Simulation summary

With r2SCAN, we obtain for the Al2SiS(110) surface (I-42d) (film thickness 15.7 Å) a surface energy σ of 0.84 J m-2.
With r2SCAN, we obtain for VSbRh6 (P4/mmm) an atomic volume of 14.3 Å³/atom.
Calculations on a Bi-for-Ca substitution in calcium copper oxide CaCuO2 (P4/mmm) (sublattice concentration 1/8) with r2SCAN+D3(BJ)-ATM+SOC yield a DOS within ~0.4 eV of E_F of 0.161 states/eV per atom.
Calculations on neutral Ir on the Hf site in hafnium iridium boride HfIr3B4 (P63/m) (32 atoms/cell) with r2SCAN+D3(BJ) yield a DOS within ~0.4 eV of E_F of 0.240 states/eV per atom.
Calculations on a sheet of GeSb2Te4 (R3m) (2 layers) with HSE06 (remark: doubtful: the gap is so narrow that the bands may be crossed or inverted) yield a calculated lowest direct band-gap energy E_dir of 0.152 eV.
Calculations on the (001) facet of niobium boride Nb2B3 (Cmcm) (film thickness 9.3 Å) with PBEsol yield an electron work function of 4.24 eV.
Calculations on a La-for-vanadium substitution (12-fold site) in vanadium selenide V5Se4 (I4/m) (sublattice concentration 1/15) with LDA yield a DOS within ~0.4 eV of E_F of 0.907 states/eV per atom.
With LDA, we obtain for the (110) facet of Y2NiIn intermetallic (P4/mmm) (film thickness 9.6 Å) (remark: doubtful: it includes the strain energy of another functional's geometry) a surface energy σ of 1.13 J m-2.